PBEsol on r2SCAN+rVV10 geometries predicts that (Mg, H) co-doped rutile TiO2 (1 Ti-site Mg and 2 interstitial H in 8 f.u.) (lowest-energy configuration in the search, zero-stress geometry, symmetry Cm, a ≤ b along the parent rutile axes) (remark: not checked against measurements) has a mean Born effective charge of O along a of -2.61 e, a mean Born effective charge of O along b of -2.66 e, a mean Born effective charge of O along c of -3.19 e, a mean Born effective charge of H along a of 0.78 e, a mean Born effective charge of H along b of 0.54 e and a mean Born effective charge of H along c of 0.41 e.

PBEsol on r2SCAN+rVV10 geometries gives a superlattice of alternating rutile TiO2 and ZrO2 layers in the (001) orientation ((m, n) = (2, 2) cation layers, stress σ = 0, SG I-4, ideal rutile basis, a ≤ b) (remark: not checked against measurements) a mean Born effective charge of O along a of -2.91 e, a mean Born effective charge of O along b of -2.91 e and a mean Born effective charge of O along c of -3.44 e.

PBEsol on r2SCAN+rVV10 geometries predicts that TiO2 (anatase, 8 f.u. cell, 1 Hf in place of Ti) ((001) film, -2% epitaxial strain, P-4 phase, ideal anatase axes, a ≤ b) (remark: not checked against measurements) has a mean Born effective charge of O along a of -3.19 e, a mean Born effective charge of O along b of -3.19 e and a mean Born effective charge of O along c of -2.71 e.

PBEsol on r2SCAN+rVV10 geometries predicts that the perovskite phase of SrHfO3 ((001) film, -2% epitaxial strain, P21/m structure, pseudocubic cell with a ≤ b) (remark: not checked against measurements) has a mean Born effective charge of O along a of -2.74 e, a mean Born effective charge of O along b of -2.74 e and a mean Born effective charge of O along c of -2.74 e.

PBEsol on r2SCAN+rVV10 geometries gives Sr4Hf3O10 in the Ruddlesden-Popper structure (P21/c, fully optimized at zero pressure, axes referred to the Ruddlesden-Popper aristotype, a ≤ b) (remark: not checked against measurements; the Ruddlesden-Popper cell can't hold tilts that may lower it) a mean Born effective charge of O along a of -2.68 e, a mean Born effective charge of O along b of -2.68 e and a mean Born effective charge of O along c of -2.65 e.

PBEsol on r2SCAN+rVV10 geometries gives the perovskite phase of CaHfO3 ((001) film, -3% epitaxial strain, P21/m structure, pseudocubic cell with a ≤ b) (remark: not checked against measurements) a mean Born effective charge of O along a of -2.71 e, a mean Born effective charge of O along b of -2.63 e and a mean Born effective charge of O along c of -2.67 e.

PBEsol on r2SCAN+rVV10 geometries gives rutile TiO2 with 2 Al for Ti and 1 O vacancy in 16 formula units (lowest arrangement found, (001) film at +2% biaxial strain, space group Cm, the ideal rutile cell's axes a ≤ b) (remark: not checked against measurements; the rutile cell can't hold a distortion that may lower it) a mean Born effective charge of O along a of -2.63 e, a mean Born effective charge of O along b of -2.63 e and a mean Born effective charge of O along c of -3.43 e.

PBEsol on r2SCAN+rVV10 geometries predicts that the perovskite phase of LaAlO3 (stress-free, space group Imma, pseudocubic axes a ≤ b ≤ c) (remark: not checked against measurements; its symmetry isn't settled) has a mean Born effective charge of O along a of -2.43 e, a mean Born effective charge of O along b of -2.46 e and a mean Born effective charge of O along c of -2.46 e.

PBEsol on r2SCAN+rVV10 geometries gives La/Al co-doped SrTiO3 perovskite (1 La replacing Sr and 1 Al replacing Ti per 4 f.u.) (most stable configuration found, fully relaxed, P2 symmetry, pseudocubic a ≤ b ≤ c) (remark: not checked against measurements) a mean Born effective charge of O along a of -2.97 e, a mean Born effective charge of O along b of -2.90 e and a mean Born effective charge of O along c of -2.97 e.

PBEsol on r2SCAN+rVV10 geometries gives rs-MgO (16-f.u. supercell, 4 Mg replaced with Be) (one quasi-random cell, (001) film clamped to the lattice of TiN, space group P1, pseudocubic axes a ≤ b) (remark: not checked against measurements) a mean Born effective charge of O along a of -1.95 e, a mean Born effective charge of O along b of -1.95 e and a mean Born effective charge of O along c of -1.94 e.

PBEsol on r2SCAN+rVV10 geometries gives rutile TiO2 with 2 Ti replaced by B and 1 oxygen vacancy in a supercell of 12 formula units (lowest-energy configuration found, relaxed to zero stress, space group P1, parent rutile axes with a ≤ b) (remark: not checked against measurements; the rutile cell is partly reconstructed; the rutile cell can't hold a distortion that may lower it) a mean Born effective charge of O along a of -2.72 e, a mean Born effective charge of O along b of -2.70 e and a mean Born effective charge of O along c of -3.09 e.

PBEsol on r2SCAN+rVV10 geometries gives anatase TiO2 with beryllium replacing 1 of the titanium atoms and 1 beryllium interstitial in every 8 formula units (stress-free P1 structure, lowest-energy arrangement identified, parent anatase axes, a ≤ b) (remark: not checked against measurements) a mean Born effective charge of O along a of -2.93 e, a mean Born effective charge of O along b of -3.07 e and a mean Born effective charge of O along c of -2.54 e.